Simulation summary

Ba5Mo2O10 (space group Cc) by r2SCAN+U and PBEsol+U => second-order elastic constant C46 2.8 GPa